DFT results

1. FeRh<sub>4</sub>Si<sub>2</sub>(0001) surface (R-3m), 13.3 Å slab: PBEsol nearest-neighbor distance averaged over all atoms 2.425 Å, z<sub>max</sub> − z<sub>min</sub> of the slab's atomic positions 11.43 Å, shortest interatomic distance 2.394 Å
2. Hf<sub>2</sub>NbPd<sub>9</sub> (P4/mmm), Mo<sub>Hf</sub>, substitution level 1/4: HSE06 energy of substitution 3.02 eV
3. SrCaNiZn (R3m): r2SCAN (remark: doubtful) ⟨v<sub>F</sub>⟩ 4.317 10⁵ m/s
4. ZrMnRh<sub>2</sub> (Fm-3m): PBEsol net magnetic moment μ 1.18 μB/atom
5. PbS (P63/mmc), (11-20) surface, 6.1 Å film: MACE-MPA-0 (machine-learned potential) surface energy σ 0.41 J/m²
6. half-Heusler VRuSb (F-43m), Mn substituting for Ru, 1 in 8: PET-OMat-S (machine-learned potential) energy of substitution 0.40 eV
7. Si<sub>3</sub>Ge<sub>5</sub> (Amm2): r2SCAN average distance between Ge and its 4 nearest neighbours 2.426 Å
8. Au<sub>5</sub>AgSi (P4/mmm), Ag<sub>i</sub><sup>0</sup>, 28 atoms per supercell, pure elements as reference: PBEsol (remark: doubtful) energy of formation 0.74 eV
9. Ti2Co3Ir3 (R-3m): LDA (VWN) density of states N(E) averaged over approximately E<sub>F</sub> ± 0.4 eV 1.152 states/eV per atom
10. MoRh<sub>5</sub>Ga<sub>4</sub>(101) surface (P4/mmm), 11.3 Å slab: N12 WF 3.70 eV
11. wolframite-type MgMoO4 (P2/c): PBEsol static ε<sub>r</sub> 15.0; vs measured: MgMoO4 (C2/m): static permittivity 7.07 (ceramic, at microwave frequency)
12. Cd<sub>3</sub>HgS<sub>4</sub> (Amm2): WC hole effective mass (harmonic mean over directions) 0.207 m0
13. ZnAl (P4/mmm), (110) surface, 6.0 Å film: rev-vdW-DF2 density of states N(E) averaged over approximately E<sub>F</sub> ± 0.2 eV 0.445 states/eV per atom
14. TiNb (I4/mmm): r2SCAN+SOC density of states N(E) averaged over approximately E<sub>F</sub> ± 0.2 eV 1.687 states/eV per atom
15. Ti<sub>4</sub>MoC<sub>5</sub> (R-3m), Si<sub>C</sub> (site 1 of 3), substitution level 1/20: HSE06 energy of substitution 3.83 eV
16. La<sub>5</sub>Sb<sub>3</sub>Br (P6<sub>3</sub>/mcm), Vac<sub>La</sub><sup>0</sup> (8-fold site), 36 atoms per supercell, pure elements as reference: r2SCAN energy of formation 1.47 eV
17. Ga<sub>3</sub>Al<sub>2</sub>P<sub>4</sub>Sb(010) surface (Imm2), 7.9 Å slab: PBEsol ionisation energy 4.74 eV
18. In<sub>2</sub>Ga<sub>2</sub>AlAs<sub>3</sub>Sb<sub>2</sub> (Cm): MACE-MPA-0+D3(BJ) (machine-learned potential) longitudinal acoustic velocity (polycrystalline average) 4.058 km/s, transverse sound velocity v<sub>t</sub> of the polycrystalline aggregate 2.065 km/s, elastic-constant Debye temperature T<sub>D</sub> 229.0 K
19. AgAuCdO4 (P-1): HSE06 average distance between Au and its 4 nearest neighbours 1.986 Å
20. BaTiO<sub>3</sub> (C222<sub>1</sub>): SevenNet-0+D3(BJ) (machine-learned potential) E<sub>f</sub> -3.22 eV/atom; vs measured: BaTiO3 (P4mm): formation enthalpy -1659.8 kJ/mol (298 K)
21. Cr<sub>2</sub>As(100) surface (P4/nmm), 8.7 Å slab: PET-OMat-S (machine-learned potential) surface energy σ 1.57 J/m²
22. Co<sub>2</sub>AlSi<sub>2</sub> (P-3m1), Mo<sub>Co</sub>, doped with 5.56% molybdenum: mTASK density of states N(E) averaged over approximately E<sub>F</sub> ± 0.4 eV 0.336 states/eV per atom
23. Tl2Cu2HfSe4 (C2/m): r2SCAN electron band mass 0.38 m0
24. AuCoS<sub>2</sub>(010) surface (P2/c), 16.6 Å slab: r2SCAN ionisation energy 5.10 eV
25. BaZnBiSb(100) surface (I4/mmm), 4.5 Å slab: PBEsol ionisation energy 4.19 eV
26. Sc<sub>3</sub>AgIn<sub>2</sub>(110) surface (P4/mmm), 7.1 Å slab: LDA (remark: doubtful) density of states N(E) averaged over approximately E<sub>F</sub> ± 0.2 eV 0.998 states/eV per atom
27. Hf<sub>3</sub>TaS<sub>2</sub>Se<sub>6</sub> (P2/m), two-dimensional (2D) nanosheet, number of layers: 1: r2SCAN+D3(BJ) WF 5.02 eV
28. InAl<sub>3</sub>P<sub>2</sub>Sb<sub>2</sub>(11-20) surface (P3m1), 4.2 Å slab: HISS+SOC E<sub>vac</sub> − E<sub>CBM</sub> 3.50 eV
29. Mg3HfPd4 (P4/mmm): PBEsol density of states N(E) averaged over approximately E<sub>F</sub> ± 0.2 eV 0.510 states/eV per atom, second-order elastic constant C<sub>11</sub> 103.9 GPa, second-order elastic constant C<sub>12</sub> 113.4 GPa, second-order elastic constant C<sub>13</sub> 113.5 GPa, second-order elastic constant C<sub>33</sub> 106.4 GPa, second-order elastic constant C<sub>44</sub> 51.57 GPa
30. HfZr<sub>2</sub>Tl<sub>6</sub>Ga<sub>3</sub> (Fmmm): PBEsol E<sub>f</sub> -0.06 eV/atom
31. Zr<sub>5</sub>Si<sub>2</sub>As (Fmmm), N<sub>i</sub><sup>0</sup>, 32-atom supercell: PBEsol density of states N(E) averaged over approximately E<sub>F</sub> ± 0.4 eV 0.702 states/eV per atom
32. ScBi<sub>2</sub>S<sub>4</sub>Cl(010) surface (C2/m), 7.8 Å slab: vdW-DF-cx (remark: doubtful: it includes the strain energy of another functional's geometry) surface energy σ 0.68 J/m²